DFT results

vdW-DF predicts that RbK2CsN2O16Br2 (C222, #21) (remark: doubtful: the cell and its end members may not have kept one structure) has an enthalpy of mixing ΔH_mix from the I-4m2 end members CsKNO8Br and KRbNO8Br of 0.570 meV/atom.